DFT results

In experiments on Si3N4 (P63/m), the density is 3.21 g/cm³ (β, X-ray) and a = 7.608, c = 2.911 Å (β (hP14)). We ran PBE on β-Si3N4 in P63/m and found that its density is 3.104 g/cm³, its mean distance to the nearest neighbour is 1.750 Å, its lattice constant a is 7.686 Å, its lattice constant c is 2.934 Å and its shortest distance from Si to another atom is 1.748 Å.